First-principles data

Calculations on a (101) slab of orthorhombic Sr2Cu3Ge5 (Ibam) (slab: large) with r2SCAN yield a DFT-r2SCAN COOH adsorption energy of -1.33 eV, a DFT-r2SCAN HCOO adsorption energy of -2.29 eV and a r2SCAN adsorption energy difference (COOH minus HCOO) of 0.968 eV. With r2SCAN, we obtain for a (110) slab of tetragonal Fe4Al3Ge (P4/mmm) a DFT-r2SCAN COOH adsorption energy of -1.68 eV, a DFT-r2SCAN HCOO adsorption energy of -2.07 eV and a r2SCAN adsorption energy difference (COOH minus HCOO) of 0.394 eV. Calculations on tetragonal SrAu5Hg (I-4m2) with r2SCAN yield a DFT-r2SCAN COOH adsorption energy of -1.42 eV, a DFT-r2SCAN HCOO adsorption energy of -2.23 eV and a r2SCAN adsorption energy difference (COOH minus HCOO) of 0.816 eV. Calculations on a (0001) slab of Nb7Fe6 mu phase with r2SCAN yield a DFT-r2SCAN COOH adsorption energy of -2.83 eV, a DFT-r2SCAN HCOO adsorption energy of -3.95 eV and a r2SCAN adsorption energy difference (COOH minus HCOO) of 1.119 eV. With r2SCAN, we obtain for a (110) slab of monoclinic BaAu11Ga (C2/m) a DFT-r2SCAN COOH adsorption energy of -1.54 eV, a DFT-r2SCAN HCOO adsorption energy of -1.85 eV and a r2SCAN adsorption energy difference (COOH minus HCOO) of 0.309 eV. With r2SCAN, we obtain for a (0001) slab of rhombohedral Ta6Fe7 (R-3m) a DFT-r2SCAN COOH adsorption energy of -3.15 eV, a DFT-r2SCAN HCOO adsorption energy of -4.15 eV and a r2SCAN adsorption energy difference (COOH minus HCOO) of 1.006 eV. With r2SCAN, we obtain for a (011) slab of orthorhombic NiGe (slab: large) a DFT-r2SCAN COOH adsorption energy of -0.66 eV, a DFT-r2SCAN HCOO adsorption energy of -1.62 eV and a r2SCAN adsorption energy difference (COOH minus HCOO) of 0.961 eV. Calculations on a (0001) slab of Nb6Fe7 μ phase with r2SCAN yield a DFT-r2SCAN COOH adsorption energy of -2.92 eV, a DFT-r2SCAN HCOO adsorption energy of -4.14 eV and a r2SCAN adsorption energy difference (COOH minus HCOO) of 1.225 eV. With r2SCAN, we obtain for a (131) slab of orthorhombic CrFe3B2 (Fmm2) a DFT-r2SCAN COOH adsorption energy of -2.22 eV, a DFT-r2SCAN HCOO adsorption energy of -2.93 eV and a r2SCAN adsorption energy difference (COOH minus HCOO) of 0.709 eV. With r2SCAN, we obtain for a (100) slab of orthorhombic Au5Ga2 (Pnma) (slab: large) a DFT-r2SCAN COOH adsorption energy of -0.89 eV, a DFT-r2SCAN HCOO adsorption energy of -1.80 eV and a r2SCAN adsorption energy difference (COOH minus HCOO) of 0.911 eV. Calculations on a (010) slab of orthorhombic MgNi2O3(O2) (Cmcm) with r2SCAN yield a DFT-r2SCAN COOH adsorption energy of -1.61 eV, a DFT-r2SCAN HCOO adsorption energy of -1.92 eV and a r2SCAN adsorption energy difference (COOH minus HCOO) of 0.31 eV. Calculations on a (151) slab of orthorhombic U3Fe2Ge7 (Cmmm) with r2SCAN yield a DFT-r2SCAN COOH adsorption energy of -1.87 eV, a DFT-r2SCAN HCOO adsorption energy of -3.03 eV and a r2SCAN adsorption energy difference (COOH minus HCOO) of 1.163 eV. Calculations on a (112) slab of tetragonal Fe3Co4Al (P4/mmm) (slab: large) with r2SCAN yield a DFT-r2SCAN COOH adsorption energy of -1.71 eV, a DFT-r2SCAN HCOO adsorption energy of -2.06 eV and a r2SCAN adsorption energy difference (COOH minus HCOO) of 0.345 eV. With r2SCAN, we obtain for the (100) surface of AuAs2 (C2/c) (slab: large) a DFT-r2SCAN COOH adsorption energy of -0.66 eV, a DFT-r2SCAN HCOO adsorption energy of -0.64 eV and a r2SCAN adsorption energy difference (COOH minus HCOO) of -0.019 eV. With r2SCAN, we obtain for a (110) slab of orthorhombic ThFe3Al2 (Cmmm) a DFT-r2SCAN COOH adsorption energy of -1.59 eV, a DFT-r2SCAN HCOO adsorption energy of -3.30 eV and a r2SCAN adsorption energy difference (COOH minus HCOO) of 1.714 eV. With r2SCAN, we obtain for a (010) slab of monoclinic MnCr2Se4 (C2/m) a DFT-r2SCAN COOH adsorption energy of -0.87 eV, a DFT-r2SCAN HCOO adsorption energy of -1.78 eV and a r2SCAN adsorption energy difference (COOH minus HCOO) of 0.907 eV. With r2SCAN, we obtain for a (011) slab of triclinic Fe2ScSe4 (P-1) a DFT-r2SCAN COOH adsorption energy of -0.05 eV, a DFT-r2SCAN HCOO adsorption energy of -0.07 eV and a r2SCAN adsorption energy difference (COOH minus HCOO) of 0.013 eV.